DFT results

Crystal  Symmetry  Functional  Enthalpy of formation [eV atom⁻¹]
monoclinic K3Mg2US6  C2/m  DFT (r2SCAN)  -1.7
CsFePaN3  P21/m  DFT (r2SCAN)  -0.9
monoclinic C15H15BF4N2  P2_1  r2SCAN+rVV10  -0.5
Zr3Co2Au  P4/mmm  DFT (r2SCAN)  -0.4
Sr4Rh2HfO9  P321  DFT (r2SCAN)  -2.6
HfZn5  P-62m  DFT (r2SCAN)  -0.1
rhombohedral Ag2CoMnCl6  R3  r2SCAN+U  -1.0
monoclinic BaSrAs  P2_1/m  r2SCAN+rVV10  -1.1
trigonal YSc3Zn8  P3m1  DFT (r2SCAN)  -0.4
Ni2GeSe3  P-3m1  r2SCAN+rVV10  -0.3
(AsCl3)3(Cl2)  Cm  r2SCAN+rVV10  -0.8
rhombohedral V3MnRu4  R-3m  DFT (r2SCAN)  -0.3
Li2CeCuCl8  P-1  r2SCAN+rVV10  -1.8
Na2PdSe2  Immm  DFT (r2SCAN)  -0.9
orthorhombic Ag5As  Amm2  DFT (r2SCAN)  0.1
tetragonal Rb3Cu2Br2Cl5  I4/mmm  r2SCAN+U+rVV10  -1.4